DFT results

Compound & Theory & Remark & Result \\
\hline
hafnium ditelluride (0001) (P-3m1) deposited on sodium azide (01-12) (R-3m) & r2SCAN+rVV10 & - & shortest distance across 3.31 Å; interface dipole 0.01 eV \\
β-(AlxIn1−x)2O3 (x = 0.75)/β-Al1.5In0.25Ga0.25O3 interface, pseudomorphic on β-Ga2O3(001) & a dielectric-dependent hybrid + SOC & this method failed a lab check: barrier for holes & hole barrier from the first layer into the second 0.057 eV \\